Computed values

gamma-trisilicon tetranitride (space group Fd-3m, #227)
functional: PBEsol
energy difference ΔE with respect to the P63/m phase: 78.20 meV per atom